When the (100) surface plane of tetragonal MgPt₅P (P4/mmm) (outermost layer half a plane of MgPt₂, subsurface Pt₃P) is calculated with r²SCAN, the work function φ is 4.4 eV. When the (110) surface plane of cubic PuIn₃ (Pm-3m) (outermost layer PuIn, subsurface 2 In) is calculated with r²SCAN, the work function φ is 3.2 eV. When the (101) surface plane of orthorhombic TaW₃ (Immm) (outermost layer half a plane of W, subsurface W and Ta) is calculated with r²SCAN, the work function φ is 4.0 eV. When the (100) surface plane of cubic PdBe₅ (F-43m) (outermost layer Be, subsurface 2 Be) is calculated with r²SCAN, the work function φ is 4.8 eV. When the (111) surface of Ag2HgSnTe2S2 (Fmm2) (ending in half a plane of Te over Hg) is calculated with r²SCAN+rVV10, the work function φ is 5.2 eV. We ran r²SCAN on the (110) surface plane of tetragonal Nb₅Mn₄P₄ (I4/m) (outermost layer NbMnP, subsurface P) and found that its work function φ is 3.7 eV. We ran r²SCAN on the (0001) surface plane of hexagonal CoNb₃S₆ (P6₃22) (outermost layer Co, subsurface 3 S) and found that its work function φ is 3.6 eV. We ran r²SCAN on the (001) surface of Tb3Ru2Ge3 (Cmcm) (ending in Tb over Ru) and found that its work function φ is 3.0 eV. When the (100) surface plane of tetragonal Ba₂Cu₃AuSb₄ (P-4m2) (outermost layer BaCuAuSb₂, subsurface BaCu₂Sb₂) is calculated with r²SCAN, the work function φ is 3.9 eV. When the (310) surface of Ba3Bi4O12 (Im-3m) (ending in half a plane of O over 2 O and Ba2Bi2O2) is calculated with r²SCAN, the work function φ is 5.6 eV. We ran r²SCAN on the (111) surface plane of B2 RuGa (outermost layer half a plane of Ru, subsurface Ga) and found that its work function φ is 4.8 eV. We ran r²SCAN on the (102) surface plane of tetragonal La₂IrPdAs₂O₂ (P-4m2) (outermost layer IrO, subsurface As) and found that its work function φ is 3.6 eV. When the (01-12) surface plane of Chevrel-phase LaMo₆Se₈ (outermost layer half a plane of Se, subsurface Mo) is calculated with r²SCAN, the work function φ is 5.0 eV. When the (10-11) surface plane of hexagonal YNiCu₄ (P-6m2) (outermost layer YCu₂, subsurface Ni) is calculated with r²SCAN, the work function φ is 3.4 eV. We ran r²SCAN on the (110) surface of Mo2Cu3Ga8 (I-43d) (ending in Mo over CuGa2) and found that its work function φ is 4.5 eV. When the (111) surface of Bi3PdO7 (C2221) (ending in O over Bi) is calculated with r²SCAN, the work function φ is 5.0 eV.